DFT results

Calculations on RhCd in P213 with hybrid DFT (HSE06) yield a density of states within about 0.2 eV of the Fermi level of 0.650 states/eV per atom.
Calculations on Al4InIr5 in P4/mmm with PET-MAD-S 1.6 (machine-learned potential) (remark: without LO-TO splitting) yield a highest zone-center phonon of 435 cm-1.
Calculations on PbTl2HgBr4 in C2/m ((010) in-plane biaxial strain of -2.25%) with DFT (r2SCAN) yield an energy relative to the unstrained cell of 2.675 meV/atom and a mean in-plane stress, positive in tension of -0.561 GPa.
Calculations on In2Hf2N in R-3m with DFT (PBEsol) yield a volume of 18 Å³/atom.